First-principles data

Zn<sub>2</sub>BaRb<sub>2</sub>S<sub>4</sub> in C2/m was studied in r²SCAN+rVV10, where its minimum zinc–sulfur bond distance d<sub>min</sub> equals 2.27 angstrom, its minimum barium–sulfur bond distance d<sub>min</sub> equals 3.08 angstrom and its minimum rubidium–sulfur bond distance d<sub>min</sub> equals 3.37 angstrom.

Mo<sub>3</sub>Ca<sub>2</sub>O<sub>8</sub> in P6<sub>3</sub>mc was studied in r²SCAN+U, where its minimum molybdenum–oxygen bond distance d<sub>min</sub> equals 1.99 angstrom and its minimum calcium–oxygen bond distance d<sub>min</sub> equals 2.21 angstrom.

Within r²SCAN+rVV10, SnInLiSe<sub>4</sub> in I-4 is found to have a minimum lithium–selenium bond distance d<sub>min</sub> of 2.54 angstrom, a minimum tin–selenium bond distance d<sub>min</sub> of 2.54 angstrom and a minimum indium–selenium bond distance d<sub>min</sub> of 2.59 angstrom.

Within r2SCAN, IrNi<sub>14</sub>Mn in Amm2 is found to have a Ni–Ni nearest-neighbor distance of 2.45 angstrom, a minimum manganese–nickel bond distance d<sub>min</sub> of 2.49 angstrom and a minimum nickel–iridium bond distance d<sub>min</sub> of 2.49 angstrom.

C<sub>16</sub>H<sub>12</sub>Cl<sub>4</sub>N<sub>2</sub> in P2<sub>1</sub>/c was studied in r²SCAN+rVV10, where its minimum carbon–hydrogen bond distance d<sub>min</sub> equals 1.08 angstrom, its minimum carbon–nitrogen bond distance d<sub>min</sub> equals 1.27 angstrom, its C–C nearest-neighbor distance equals 1.38 angstrom and its minimum carbon–chlorine bond distance d<sub>min</sub> equals 1.73 angstrom.

Within r2SCAN, CrTiSi in P4/nmm is found to have a Cr–Cr nearest-neighbor distance of 2.52 angstrom, a minimum chromium–silicon bond distance d<sub>min</sub> of 2.53 angstrom and a minimum titanium–silicon bond distance d<sub>min</sub> of 2.58 angstrom.

MnWTa<sub>2</sub> in Pmma was studied in r2SCAN, where its minimum tantalum–manganese bond distance d<sub>min</sub> equals 2.61 angstrom and its minimum tantalum–tungsten bond distance d<sub>min</sub> equals 2.73 angstrom.

Within r²SCAN+U, CoYbRbO<sub>3</sub> in Cmcm is found to have a minimum cobalt–oxygen bond distance d<sub>min</sub> of 1.92 angstrom, a minimum ytterbium–oxygen bond distance d<sub>min</sub> of 2.25 angstrom and a minimum rubidium–oxygen bond distance d<sub>min</sub> of 2.97 angstrom.

Within r2SCAN, Ga<sub>3</sub>PdNb<sub>2</sub> in P6<sub>3</sub>/mmc is found to have a Ga–Ga nearest-neighbor distance of 2.49 angstrom, a minimum palladium–gallium bond distance d<sub>min</sub> of 2.53 angstrom and a Nb–Nb nearest-neighbor distance of 2.83 angstrom.

Within r2SCAN, Pt<sub>7</sub>Ni<sub>3</sub> in P-1 is found to have a minimum nickel–platinum bond distance d<sub>min</sub> of 2.57 angstrom and a Pt–Pt nearest-neighbor distance of 2.64 angstrom.

Sn<sub>2</sub>GeTe<sub>3</sub> in Pm was studied in r²SCAN+rVV10, where its minimum germanium–tellurium bond distance d<sub>min</sub> equals 2.81 angstrom and its minimum tin–tellurium bond distance d<sub>min</sub> equals 3.03 angstrom.

Within r²SCAN+U, Ra2AmWO6 in Fm-3m is found to have a minimum tungsten–oxygen bond distance d<sub>min</sub> of 1.96 angstrom, a minimum americium–oxygen bond distance d<sub>min</sub> of 2.36 angstrom and a minimum radium–oxygen bond distance d<sub>min</sub> of 3.06 angstrom.